{"compound": "FeIr2Cd3", "space_group": "P4/mmm", "system": "on the lattice of FeIr2Al3", "method": "BEEF-vdW", "softest optical mode frequency at q = 0 (negative if unstable) [cm^-1]": 120.2}
{"compound": "MoZrN", "space_group": "#129", "system": "P = 16 GPa", "method": "PBEsol", "softest optical mode frequency at q = 0 (negative if unstable) [cm^-1]": 141.1}
{"compound": "TaRbSCl4", "space_group": "#5", "system": "+2% (010) biaxial strain, out-of-plane dimension fixed", "method": "r2SCAN", "softest optical mode frequency at q = 0 (negative if unstable) [cm^-1]": 36.99, "mean clamped-ion dielectric constant": 3.110, "zero-frequency electronic refractive index (directional average)": 1.763}
{"compound": "Ga3Al2BP6", "space_group": "#25", "method": "r2SCAN", "softest optical mode frequency at q = 0 (negative if unstable) [cm^-1]": 77.22}